Pb5S2Se2Te (space group I4mm, #107), I4mm order with 40% unlike pairs by PBE -> energy difference ΔE with respect to the I4mm arrangement having 60% dissimilar-atom pairs 3.241 meV atom⁻¹